DFT results

| Compound | Space group | Case | Functional | Remark | Highest phonon wavenumber at q = 0 (without LO–TO splitting) [1/cm] |
|---|---|---|---|---|---|
| InCu4Ca | No. 216 | +1.5% [001] uniaxial strain | BLYP | without LO-TO splitting | 220 |
| TiLaC | No. 59 | - | PBEsol | without LO-TO splitting | 576 |
| Hf2GeTiO8 | No. 35 | fixed Hf2ZrTiO8 cell | r²SCAN | without LO-TO splitting | 736 |
| BiIrZr | No. 216 | - | PET-OMAD-S (machine-learned potential) | without LO-TO splitting | 175 |